Calculations on an extra Cd atom in amorphous Al2O3 (Fermi level at mid-gap) with DD-PBE0 on r2SCAN geometries (remark: not checked against measurements; a learned potential made the glass) yield a most stable charge state of 2 e.
Calculations on an Ru atom inserted into amorphous GeSe2 (Fermi level at mid-gap) with DFT (r2SCAN) (remark: not checked against measurements; a learned potential made the glass; the guest binds to a flaw of the glass in some cells) yield a most stable charge state of 0.00 e.
With HSE06 on r2SCAN geometries, we obtain for Ga-site Fe at an a+c mixed threading dislocation (TMD) in GaN (gallium mononitride) (P63mc, hexagonal) (Burgers vector 1/3⟨11-23⟩, line along [0001], glide plane (1-100), lowest core structure found, one defect per 10.4 Å of line) (remark: not checked against measurements) a most stable charge state (at the core, Fermi level at mid-gap) of 0.00 e, a most stable charge state (in the bulk, Fermi level at mid-gap) of 0.00 e, a transition level above the bulk valence band (+1/0, at the core) of 1.09 eV, a transition level above the bulk valence band (0/-1, at the core) of 2.04 eV and a transition level above the bulk valence band (0/-1, in the bulk) of 2.73 eV.
Calculations on an Cu atom inserted into amorphous La2Hf2O7 (Fermi level at mid-gap) with PBEsol on r2SCAN geometries (remark: not checked against measurements; a learned potential made the glass) yield a most stable charge state of 1 e.